{"formula": "ZnCu2Sr2O2S2", "sg": "#139", "xc": "MS2", "remark": "doubtful: it includes the strain energy of another functional's geometry", "formation energy from the elements [eV per atom]": -1.51}
{"formula": "InZn3LaEu", "sg": "#156", "xc": "MACE-MPA-0 (machine-learned potential)", "formation energy from the elements [eV per atom]": -0.38}
{"formula": "VZr3C2N2", "sg": "#187", "xc": "PET-OMAD-S (machine-learned potential)", "formation energy from the elements [eV per atom]": -1.25}
{"formula": "ZnP2", "sg": "Pna21", "experiment": "ZnP2 (phase not stated): formation enthalpy = -101.7 kJ/mol (298 K, relative to white phosphorus)", "xc": "PET-MAD-S 1.6 (machine-learned potential)", "formation energy from the elements [eV per atom]": -0.34}
{"formula": "ordered MgTe0.25Se0.75", "sg": "#186", "xc": "PBEsol+D3", "remark": "doubtful: it includes the strain energy of another functional's geometry", "formation energy from the elements [eV per atom]": -1.13}
{"formula": "PtSnS2Se2", "sg": "#12", "xc": "rVV10", "formation energy from the elements [eV per atom]": -0.39}
{"formula": "RbNaCdO2", "sg": "C2/m", "xc": "r²SCAN", "formation energy from the elements [eV per atom]": -1.28}
{"formula": "SnZnAsSb", "sg": "#9", "xc": "r²SCAN", "formation energy from the elements [eV per atom]": -0.17}